Compound; Space group; Case; Method; Remark; Result
β-Ga2O3; -; hafnium–vacancy complex (HfGa–VO), Ga site: 6-fold O coordination, mean distance 2.00 Å, O site: 3-fold Ga coordination, mean distance 1.87 Å, net moment 1 μB (q = +2) and 0 μB (q = +1), metastable geometry for q = +2; DD-r²SCAN; "one charge is never the lowest (negative U); the pair isn't bound at some charges; the host also self-traps holes; such barriers missed their lab check, and real ones can be far lower"; "classical hole capture barrier at charge +1 from the configuration coordinate diagram 0.20 eV; Marcus activation energy for hole capture by the defect in charge state +1 0.11 eV"
rhombohedral LaAlO3; #167; titanium-for-aluminum substitution (TiAl), overall spin moment 0 μB when the defect charge is +1, 1 μB when it is 0; HSE06; "from an extrapolated curve; such barriers missed their lab check, and real ones can be far lower"; classical electron capture barrier at charge +1 from the configuration coordinate diagram 0.04 eV
wurtzite GaN; -; magnesium–vacancy complex (MgGa–VGa), total magnetic moment 2 μB for q = 0 and 3 μB for q = -1, metastable configuration at q = 0; HSE06; "may be a broken-symmetry spin state; the spin is unsure; the carrier's state changes on the way, so the curve is extrapolated; the carrier changes its orbital on the way; from an extrapolated curve; such barriers missed their lab check, and real ones can be far lower"; classical electron capture barrier at charge 0 from the configuration coordinate diagram 2.20 eV
hexagonal La2O3; -; bismuth-for-lanthanum substitution (BiLa), overall spin moment 0 μB when the defect charge is +2, 1 μB when it is +1; r²SCAN; "one charge is never the lowest (negative U); one vibration describes it poorly; the host also self-traps holes; from an extrapolated curve; such barriers missed their lab check, and real ones can be far lower"; "classical hole capture barrier at charge +1 from the configuration coordinate diagram 0.14 eV; Marcus activation energy for hole capture by the defect in charge state +1 0.04 eV"
α-Al2O3; R-3c; C on O's site, net spin 1 μB at charge +3 and 0 μB at charge +2; DD-r²SCAN; "it has rearranged away from the named sites; such barriers missed their lab check, and real ones can be far lower"; "classical hole capture barrier at charge +2 from the configuration coordinate diagram 0.39 eV; Marcus activation energy for hole capture by the defect in charge state +2 0.36 eV"
InGaZnO4; #10; lithium–nitrogen complex (LiZn–NO), ordered cation arrangement, at the O site with 2 Ga and 2 Zn nearest neighbours, mean distance 2.03 Å, net magnetization 1 μB in charge state +3 and 2 μB in charge state +2, metastable structure in charge state +3; HISS; "it has rearranged away from the named sites; one charge is never the lowest (negative U); such barriers missed their lab check, and real ones can be far lower"; "classical electron capture barrier at charge +3 from the configuration coordinate diagram 0.57 eV; classical hole capture barrier at charge +2 from the configuration coordinate diagram 0.24 eV"
anatase TiO2; -; nitrogen-for-oxygen substitution (NO), overall spin moment 0 μB when the defect charge is +7, 1 μB when it is +6; r²SCAN; "it has rearranged away from the named sites; the same atoms are lower as another defect; one charge is never the lowest (negative U); an unsure charge correction; the carrier changes its orbital on the way; the host also self-traps holes; from an extrapolated curve; such barriers missed their lab check, and real ones can be far lower"; "classical hole capture barrier at charge +6 from the configuration coordinate diagram 0.07 eV; Marcus activation energy for hole capture by the defect in charge state +6 0.07 eV"
zinc-blende GaAs; -; fluorine-for-arsenic substitution (FAs), overall spin moment 0 μB when the defect charge is +2, 1 μB when it is +1; DD-r²SCAN; "one charge is never the lowest (negative U); from an extrapolated curve; such barriers missed their lab check, and real ones can be far lower"; classical hole capture barrier at charge +1 from the configuration coordinate diagram 0.02 eV
β-Si3N4; P63/m; C on Si's site next to Ti on Si's site, net spin 1 μB at charge -1 and 0 μB at charge -2, in a metastable form at charge -1; r²SCAN; "the spin is unsure; from an extrapolated curve; such barriers missed their lab check, and real ones can be far lower"; classical hole capture barrier at charge -2 from the configuration coordinate diagram 0.63 eV
c-BN; -; nickel-for-boron substitution (NiB), overall spin moment 2 μB when the defect charge is +1, 3 μB when it is 0; DD-r²SCAN; "from an extrapolated curve; such barriers missed their lab check, and real ones can be far lower"; classical hole capture barrier at charge 0 from the configuration coordinate diagram 0.00 eV
bixbyite In2O3; -; selenium-for-oxygen substitution (SeO), overall spin moment 0 μB when the defect charge is +4, 1 μB when it is +3; HISS; "it has rearranged away from the named sites; one charge is never the lowest (negative U); the host also self-traps holes; such barriers missed their lab check, and real ones can be far lower"; classical hole capture barrier at charge +3 from the configuration coordinate diagram 0.01 eV
diamond cubic Si; #227; tin–carbon complex (Sn_Si–C_i), overall spin moment 0 μB when the defect charge is 0, 1 μB when it is -1; DD-r²SCAN; "from an extrapolated curve; such barriers missed their lab check, and real ones can be far lower"; classical hole capture barrier at charge -1 from the configuration coordinate diagram 1.57 eV
zinc-blende Si0.5Ge0.5; -; copper interstitial defect (Cu_i), ordered alloy, total magnetic moment 0 μB for q = +1 and 1 μB for q = 0; r²SCAN; such barriers missed their lab check, and real ones can be far lower; "classical electron capture barrier at charge +1 from the configuration coordinate diagram 1.86 eV; Marcus barrier height for electron trapping at the defect with charge +1 0.58 eV; classical hole capture barrier at charge 0 from the configuration coordinate diagram 2.35 eV"
monoclinic HfO2; P21/c; N on O's site next to N on O's site, on the O site with 4 Hf neighbours at a mean 2.20 Å and the O site with 4 Hf neighbours at a mean 2.20 Å, net spin 1 μB at charge -1 and 0 μB at charge -2, in a metastable form at charge -2; r²SCAN; "one charge is never the lowest (negative U); the pair isn't bound at some charges; such barriers missed their lab check, and real ones can be far lower"; "classical electron capture barrier at charge -1 from the configuration coordinate diagram 1.02 eV; Marcus barrier height for electron trapping at the defect with charge -1 1.39 eV"
zinc-blende GaSb; -; missing gallium atom (VGa), overall spin moment 1 μB when the defect charge is -2, 0 μB when it is -3; DD-r²SCAN; "depends on the cell's size; such barriers missed their lab check, and real ones can be far lower"; "classical electron capture barrier at charge -2 from the configuration coordinate diagram 0.06 eV; Marcus barrier height for electron trapping at the defect with charge -2 0.14 eV; Marcus activation energy for hole capture by the defect in charge state -3 0.65 eV"
tetragonal SrTiO3; I4/mcm; Hg on Ti's site, net spin 1 μB at charge +1 and 0 μB at charge 0, in a metastable form at charge +1; r²SCAN; "one charge is never the lowest (negative U); depends on the cell's size; may include a distortion of the host itself; such barriers missed their lab check, and real ones can be far lower"; "classical electron capture barrier at charge +1 from the configuration coordinate diagram 0.24 eV; Marcus barrier height for electron trapping at the defect with charge +1 0.16 eV; classical hole capture barrier at charge 0 from the configuration coordinate diagram 0.01 eV; Marcus activation energy for hole capture by the defect in charge state 0 0.02 eV"